First-principles data

When interstitial Al in 2H-tungsten disulphide in P6_3/mmc is calculated with r2SCAN+rVV10 with HSE06 band edges (remark: a lower state may be missing; a charge may not be stable), the ε(3+/2+) − Ev is 0.04 eV and the Ec − ε(3+/2+) is 1.54 eV.
We ran HSE06//r2SCAN+rVV10 on AlN(10-10), with one OH on each top Al and one H on each top N, after adsorbing 1.1 HCl per nm² (0.93 nm² cell) (remark: the starting surface has a lower form) and found that its shift of the vacuum level from the unmodified surface, relative to the potential deep in the slab is 0.37 eV.
We ran r2SCAN meta-GGA on an O atom (bonded to 1 In, 1 Ga and 2 Zn; 2.71 Å from the defect) at an O vacancy holding one H (charge +1; as H on metal; the missing O was bonded to 1 Ga and 3 Zn; nearest metals Ga at 1.9 Å, Zn at 2.1 Å, Zn at 2.7 Å, Zn at 3.3 Å and Zn at 3.4 Å) in amorphous InGaZnO4 of low density (5.53 g/cm³) (remark: not checked against measurements; a learned potential made the glass; without the cell's charged background, about 0.2 eV higher per unit of positive charge; with the core hole its sign may differ) and found that its initial-state oxygen 1s core-electron binding energy minus its mean value in the film without defects is 0.09 eV and its initial-state chemical shift of the O 1s XPS binding energy from the same atom's defect-free value is 0.08 eV.
We ran r2SCAN+rVV10 on a free-standing (110) film of 8 cation layers cut from polar orthorhombic (Pca21) Hf0.5Zr0.5O2 (polar axis c, Hf and Zr in alternate planes, with 3 × (O replaced by NH) on each face per 37 Å² cell) (remark: not checked against measurements) and found that its average bond length in cation layer 1 from the surface (averaged over both surfaces) is 2.093 Å, its average bond length in cation layer 2 from the surface (averaged over both surfaces) is 2.133 Å, its average bond length in cation layer 3 from the surface (averaged over both surfaces) is 2.149 Å and its average bond length in cation layer 4 from the surface (averaged over both surfaces) is 2.130 Å.
We ran r2SCAN ΔSCF on r2SCAN+rVV10 geometries on a Ta atom (bonded to 5 N) of intact adsorbed Ta(NMe2)5 on clean Si(100)-p(2×2) with buckled dimers (surface coverage 0.85 nm⁻²) (remark: its lab check passed, but had no case like this; partly dissociated, with a bond stretched by over 18%; its calibration, in a metal, may not carry over; at best metastable, as a reacted form is lower; less sure, as electrons probably drifted into a level that the hole pulls down; less sure for a transition metal in a compound) and found that its Ta 4f7/2 binding energy (referenced to the vacuum level of the adsorbate-free surface, calibrated to one measured line) is 30.80 eV.
We ran r2SCAN ΔSCF on r2SCAN+rVV10 geometries on a Cl atom (bonded to Al; accepting an H bond from O) of intact adsorbed AlCl on α-cristobalite SiO2(101) with 4.9 Q³ silanols/nm² (surface coverage 0.61 nm⁻²) (remark: its lab check passed, but had no case like this; at best metastable, as a reacted form is lower) and found that its Cl 2p3/2 binding energy (referenced to the vacuum level of the adsorbate-free surface, calibrated to one measured line) is 204.12 eV.
We ran DFT (PBEsol) on interstitially dissolved oxygen at the asymmetric 70° boundary between (10 -6 -4 1) and (8 -6 -2 -9) facing planes in hcp ruthenium (site ranked 100 of 137 by stability with a machine-learned interatomic potential (1 = most stable), 0.99 solute atoms/nm²) (remark: not checked against measurements) and found that its energy of segregation from the most favorable bulk Ru site (negative for exothermic segregation) is -0.82 eV.
We ran rev-vdW-DF2 on tungsten disilicide(103) in I4/mmm (axes: 3.2 × 3.2 × 7.9 Å) (remark: not checked against measurements) and found that its WF is 4.73 eV. Experimentally, WSi2 (I4/mmm) has a work function of 4.7 eV (approximate mid-value of reported values).
We ran ωB97M(2)//PBE0-D3(BJ) on the gas-phase reaction BiCl2(OH) → BiCl2 + OH (remark: not checked against measurements) and found that its bond dissociation enthalpy (BDE) at 298 K is 309.7 kJ/mol.
When the aqueous Si(OH)F2-CH2SiH3 + HF2⁻ reaction (Si-C bond broken, SiC or SiCO cluster model) (3 additional explicit H₂O, etchant at 1 mol L⁻¹, associative reaction path) is calculated with r2SCAN-D4/SMD//B3LYP-D4 (remark: this method missed its lab check), the relative Gibbs energy of the pre-reactive complex (25 °C, separated reactants as zero) is 7.7 kJ/mol, the Gibbs energy of the first transition state relative to the separated reactants (Si-F forms and Si-O forms, 25 °C) is 78.4 kJ/mol, the ΔG(INT1, adduct) at 25 °C relative to separated reactants is 34.9 kJ/mol, the Gibbs free energy of TS2 (Si–O bond cleavage with H transfer) relative to the separated reactants at 25 °C is 75.9 kJ/mol, the ΔG(separated reactants → adduct Int2) at 25 °C is 16.1 kJ/mol and the free-energy change at 25 °C on going from the isolated reactants to the third transition state (formation of the Si-F bond) is 54.3 kJ/mol.
We ran ωB97X-D3(BJ) on gaseous PClBr2⁺ (doublet, cation of: dibromochlorophosphine) and found that its P–Cl interatomic distance is 1.948 Å, its distance from central P to ligand Br is 2.108 Å, its ∠Br–P–Br is 112 ° and its Br–P–Cl interatomic angle is 111 °.
We ran r2SCAN+rVV10 on the reaction Sc-O + H2O → Sc-OH + H-O of one molecule with one Sc-O bond in amorphous Sc2O3 (at one 2.02 Å bond picked for a low transition state, with the attacked Sc bonded to 6 O, and the leaving O to 3 Sc at angles of 98° and 123° to the bond, before the molecule comes) (remark: a learned potential made the glass) and found that its Bader charge on the attacked Sc atom is 2.06 e and its AIM charge on the departing oxygen atom is -1.35 e.
When the (30-31) symmetric tilt boundary about the [1-210] axis in hexagonal close-packed Re is calculated with r2SCAN meta-GGA (remark: may depend on the cell's size), the radius of the largest empty sphere, measured to the nearest atom center is 2.16 Å.
When an O atom (neighbours Ga at 1.88 Å (which has 5 O), Zn at 1.98 Å (4 O), In at 2.22 Å (4 O), In at 2.49 Å (6 O); 3.49 Å from the defect) at an O vacancy (charge +1; the missing O was bonded to 4 In; nearest metals In at 2.2 Å, In at 2.2 Å, In at 2.3 Å, In at 2.3 Å and Ga at 3.8 Å) in amorphous In-Ga-Zn oxide (In:Ga:Zn = 3:1:1) is calculated with HSE06 on r2SCAN geometries (remark: a learned potential made the glass; it may ionize in a larger cell; this form is never the stable one in HSE06), the integrated s spin density within the atom's PAW sphere is 0.004 electrons and the p-projected spin density integrated over the atomic PAW sphere is 0.038 electrons.
When the reaction BuSH → C4H8* + HS* + H* (in which further bonds part too; BuSH = butanethiol) on bare CoSi2(111), ending in a Si-Co-Si trilayer (1.10 nm² cell) is calculated with optB88-vdW//r2SCAN+rVV10 (remark: r2SCAN+rVV10 missed its lab check on barriers; a structure isn't fully relaxed), the Ea from the adsorbed state is 1.07 eV and the ETS relative to the separated reactants is -0.04 eV.
We ran harmonic transition-state theory on RPBE//rev-vdW-DF2 on scission of chemisorbed SiHCl3 into adsorbed SiCl3 and adsorbed H on CsCl-type RuSi(110) with Ru/Si termination (remark: the path may rise further; it probably has a faster way to split; only an estimate, as no saddle converged) and found that its log10(k_rev/s⁻¹) at 300 °C, per site at unit coverages is 3.2 and its log10 of the reaction probability per incident gas molecule at 300 °C is -8.0.
When a neutral Sn atom on Si's site in adsorbate-free Si(001)-(2×1) strained biaxially by −1.5% in the surface plane (2.29 nm² surface cell) is calculated with RPBE//r2SCAN+rVV10 (remark: r2SCAN+rVV10 missed its lab check), the energy change on moving the atom from the ninth to the sixth layer is -0.02 eV.
We ran r2SCAN+rVV10 on the reaction Si-H + HF → Si-F + H2 of one molecule with one Si-H bond in amorphous Si40C44H60 (SiC:H, [H] = 42 at.%) (single representative site, d(Si–H) = 1.51 Å, attacked Si coordination: 1 H + 3 C, leaving H coordination: 1 Si) (remark: the glass is a bond-switching model) and found that its calculated supercell bandgap at the Γ point prior to insertion of the molecule is 3.16 eV, its calculated HOMO–LUMO gap of the reactant-complex cell at Γ is 3.15 eV, its calculated zone-centre energy gap of the cell at the reaction's saddle point is 3.13 eV and its calculated zone-centre energy gap of the cell at the product geometry is 3.15 eV.
We ran rev-vdW-DF2 on Ta substituting for Mo in free-standing monolayer 2H-MoTe2 (remark: a lower bound, as the guest's own compounds aren't counted; not checked against measurements) and found that its formation energy in charge state 0, Mo-rich conditions, with Ta in equilibrium with bcc Ta is -0.07 eV and its formation energy in charge state 0, Te-rich conditions, with Ta in equilibrium with bcc Ta is -0.60 eV.
We ran HSE06 on r2SCAN+rVV10 geometries on monoclinic (P21/c) Hf0.5Zr0.5O2 with Ca on 3.12% of the cation sites and compensating vacancies on 1.56% of the O sites (clamped to the polar phase's (001) plane at +3% biaxial strain, in its own lowest orientation, one quasi-random Zr16Hf15CaO63 cell) (remark: not checked against measurements) and found that its energy relative to the polar orthorhombic Pca2_1 film is -120.3 meV per formula unit.
We ran transition-state theory on RPBE with r2SCAN+rVV10's prefactor on a Mo adatom on Al(111) (remark: the same calculation in r2SCAN+rVV10 missed its lab check on barriers; a lower route may have been missed; a lower site may have been missed; functionals disagree on its spin; the prefactor is assumed, and may be tenfold off; only a scale, as the barrier is under 3 kT) and found that its surface exchange rate per path for the adatom at 400 °C is 3.3e+11 s⁻¹.
When cleavage of the Sn(NH2)–H bond in gas-phase SnH(NH2) is calculated with r2SCAN-D4//ωB97X-D3(BJ) (remark: not checked against measurements), the bond dissociation energy at 0 K is 2.64 eV.
We ran r2SCAN+rVV10//rev-vdW-DF2 on *CH2CHCHCH2O → *CH2CHCHCH2 + *O over Rh(211) (remark: not checked against measurements; the slab's lower magnetic state isn't used) and found that its ΔEr (each adsorbed species calculated separately) is -0.82 eV.
We ran HISS on a substitutional H on an O site in amorphous indium gallium oxide (In/Ga = 2/1) (averaged across sites) (remark: a learned potential made the glass; not checked against measurements) and found that its energy of reaction per H for incorporation of H from H2 gas into the vacancy, q = 0 before and +1 after filling, EF at CBM (negative = exothermic) is -0.51 eV and its energy of reaction per H for incorporation of H from H2 gas into the vacancy, q = +2 before and +1 after filling, EF at CBM (negative = exothermic) is -0.37 eV.
We ran PBEsol on r2SCAN geometries on interstitial hydrogen at a coherent (111) twin boundary in boron arsenide in F-43m (rotation twin, q = +1) (remark: not checked against measurements) and found that its minimum segregation energy over sites in the planar fault, for the side of the polar fault on which the defect has the lower energy, negative if bound to the fault is -0.076 eV.
We ran ωB97X-D3(BJ) on gaseous Zr(OH)⁻ (triplet, anion of: hydroxozirconium) and found that its harmonic vibrational frequency of mode 1 of 3 (ascending order) is 364 1/cm, its harmonic vibrational frequency of mode 2 of 3 (ascending order) is 561 1/cm and its harmonic vibrational frequency of mode 3 of 3 (ascending order) is 3879 1/cm.
We ran r2SCAN+rVV10 on the 10-cation-layer rutile (P42/mnm) TiO2(001) slab in vacuum (under -2% biaxial strain, clean surfaces) (remark: not checked against measurements) and found that its ⟨q_Bader⟩ of cations in cation layer 1 (numbered from the higher-E_vac side) is 2.22 e, its ⟨q_Bader⟩ of cations in cation layer 2 (numbered from the higher-E_vac side) is 2.32 e, its ⟨q_Bader⟩ of cations in cation layer 3 (numbered from the higher-E_vac side) is 2.33 e, its ⟨q_Bader⟩ of cations in cation layer 4 (numbered from the higher-E_vac side) is 2.35 e, its ⟨q_Bader⟩ of cations in cation layer 5 (numbered from the higher-E_vac side) is 2.35 e and its ⟨q_Bader⟩ of cations in cation layer 6 (numbered from the higher-E_vac side) is 2.35 e.
When the reaction ethanedithiol → C2H5S2* + H* (by S-H scission, on the surface's metal atoms; ethanedithiol = 1,2-ethanedithiol) on clean TiN(100) surface (in-plane cell area 1.16 nm², pressure of the gas 10 Pa) is calculated with transition-state theory on r2SCAN+rVV10 (remark: this method missed its lab check on sticking probabilities; a structure isn't fully relaxed; with estimated vibrations), the log10(k_rev/s⁻¹) at 250 °C is 3.5 and the log10 of the reaction probability per surface collision at 250 °C is 0.0.
When an ordered monolayer of the thiol C8H18S (R-SH → RS* + H*, R = octyl, H* on a surface anion) on HfO2(-111) (monoclinic, clean surface) (molecular coverage 4.58 nm⁻², 2 per periodic cell) is calculated with r2SCAN+rVV10 on rev-vdW-DF2 geometries (remark: not checked against measurements; protons moved, so the layer isn't quite the equation's product), the energy of reaction per attached molecule starting from the unfunctionalised substrate and the gas (negative if downhill) is -1.90 eV.
When a N atom occupying an O lattice site in cubic yttria in Ia-3 (charge +3, spin 1, about C1 symmetry, nucleus: Y with 6 O at 2.13 to 2.63 Å, 3.39 Å from the atom with the most spin) is calculated with HSE06 hybrid DFT (remark: this charge is never the stable one), the site spin magnetisation (Voronoi-cell integration) is 0.005 electrons, the PAW-sphere s spin population of the atom is 0.001 electrons, the p-projected spin magnetization within the atom's PAW sphere is 0.004 electrons, the d-orbital spin population in the atom's PAW sphere is 0.002 electrons and the f-projected spin magnetization within the atom's PAW sphere is 0.001 electrons.
We ran transition-state theory on optB88-vdW//r2SCAN+rVV10 on bis(ethylcyclopentadienyl)ruthenium adsorbed on a full inhibitor layer of (dimethylamino)trimethylsilane (bound by SiMe3(NMe2) → SiC5H14N* + ½ H2; 2.0 per nm²) on bare Co(0001) (1.47 nm² cell) (remark: not checked against measurements; with estimated vibrations) and found that its Arrhenius parameter Ea of molecular desorption at 250 °C is 0.99 eV, its log10(k_des/s⁻¹) for molecular desorption at 150 °C is 6.4, its log10(k_des/s⁻¹) for molecular desorption at 250 °C is 8.7 and its log10(k_des/s⁻¹) for molecular desorption at 350 °C is 10.2.
We ran r2SCAN meta-GGA on Zn substituting for Cu at the (111) coherent twin boundary in copper in Fm-3m (remark: this method missed its lab check) and found that its change in fault energy per 1% of sites, estimated for a dilute random solid solution is -1.1 mJ/m².